Simulation summary

1. Bi2HgInSb2 (Pm): DFT (PBEsol) theoretical energy band gap 0.00 eV
2. GeLi2PbS4 (I-42m): HSE06 hybrid DFT formation enthalpy -0.89 eV per atom
3. CNi6Zn2 (Fm-3m): HSE06 hybrid DFT B0 193 GPa
4. GeMn2Pt (P4/mmm), -2.4% uniaxial strain along [100]: WC net spin moment 1.55 μB per atom
5. CHf2S (R-3m), on the lattice of Hf2CSe: r2SCAN meta-GGA (remark: doubtful) Drude plasma frequency for light polarized along c 0.999 eV, direction-averaged ρλ 23.17 10⁻¹⁶ Ω m², ρλ along the c-axis 183.7 10⁻¹⁶ Ω m²
6. Br6Rb2Zr (Fm-3m): DFT (PBEsol) formation enthalpy -1.78 eV per atom
7. Al5AsN2P2 (R3m), -2% uniaxial strain along [1-100]: PET-OMat-S (machine-learned potential) energy relative to the unstrained structure 2.244 meV/atom, uniaxial stress σ (positive in tension) -2.158 GPa
8. AuGaZr2 (Cmmm): r2SCAN meta-GGA lowest Γ-point phonon frequency excluding acoustic modes (imaginary reported as negative) 51.02 1/cm
9. GeSi3VW (Amm2): HSE06 hybrid DFT formation enthalpy -0.31 eV per atom
10. La2GaAl (R3m): HSE06+D3(BJ) formation enthalpy -0.45 eV per atom
11. Zn5S4Se (I-4): r2SCAN meta-GGA formation enthalpy -0.96 eV per atom
12. MgCu2Zn3 (P6/mmm): rev-vdW-DF2 volume per atom 15.1 A^3/atom
13. InGa3N3As (Cm): DFT (PBEsol) volume per atom 14.9 A^3/atom
14. Au4SeTe (P4mm): rVV10 elastic constant C44 5.72 GPa, highest Γ-point phonon frequency of the simulation cell 194.5 1/cm, Hill-averaged Poisson ratio 0.331
15. CdMg2Sn2Te5 (R3m), on the lattice of Mg2CdZn2Te5: HISS theoretical energy band gap 0.47 eV
16. AlIr2Mo (P4/mmm): SCAN+rVV10 formation enthalpy -0.80 eV per atom